Simulation summary

PdGe (space group #216) by SCAN → density of states within about 0.2 eV of the Fermi level 0.465 states/eV per atom, mean Fermi velocity 9.157 10⁵ m/s
NiSi (space group #59), +2.4% (100) biaxial strain by RPBE → density of states within about 0.2 eV of the Fermi level 0.270 states/eV per atom, mean Fermi velocity 5.554 10⁵ m/s
ordered AlAs0.25Sb0.75 (space group #65), at 2 gigapascals by DFT-LDA → density of states within about 0.2 eV of the Fermi level 0.437 states/eV per atom
hexagonal GeSb2Te4 by rVV10 (remark: doubtful) → density of states within about 0.2 eV of the Fermi level 0.270 states/eV per atom
FeCo2Ni (space group P4/mmm), +1% biaxial strain in the (100) plane, other dimensions held by DFT (PBEsol) → density of states within about 0.2 eV of the Fermi level 0.911 states/eV per atom, mean Fermi velocity 3.069 10⁵ m/s, spin polarisation near the Fermi level -62.53 %, largest spin moment on one atom 2.620 μB, energy relative to the unstrained cell 2.662 meV/atom, mean in-plane stress, positive in tension 4.468 GPa
Hf2ZrSe3Te3 (space group #8) by r²SCAN+rVV10 → density of states within about 0.2 eV of the Fermi level 0.128 states/eV per atom
AgAl (space group #187) by r2SCAN meta-GGA → density of states within about 0.2 eV of the Fermi level 0.210 states/eV per atom, mean Fermi velocity 10.76 10⁵ m/s
Ga2S2Se (space group #164) by RPBE → density of states within about 0.2 eV of the Fermi level 0.402 states/eV per atom
CoAg3 (space group #187), -2% (0001) biaxial strain by DFT (PBE) → density of states within about 0.2 eV of the Fermi level 0.676 states/eV per atom, mean Fermi velocity 4.730 10⁵ m/s, spin polarisation near the Fermi level -57.22 %, largest spin moment on one atom 1.797 μB, mean in-plane stress, positive in tension -4.638 GPa
VGe3 (space group #223) by RPBE → density of states within about 0.2 eV of the Fermi level 0.554 states/eV per atom, spin polarisation near the Fermi level -34.45 %, largest spin moment on one atom 1.415 μB
LiTaF3 (space group #194), -1.6% [1-100] uniaxial strain by r2SCAN meta-GGA → density of states within about 0.2 eV of the Fermi level 0.964 states/eV per atom, energy relative to the unstrained cell -0.012 meV/atom, uniaxial stress, positive in tension -0.010 GPa
CuZn (space group #166), +1.5% (0001) biaxial strain by r2SCAN meta-GGA → density of states within about 0.2 eV of the Fermi level 0.264 states/eV per atom